First-principles data

1. Al3PAs2 (#119): PBEsol+D3(BJ) K_0 81 GPa
2. Pb3Sc4O9 (#148), on the lattice of Ba3Sc4O9: MACE-MPA-0 (machine-learned potential) (remark: without LO-TO splitting) highest Γ-point phonon frequency 643 1/cm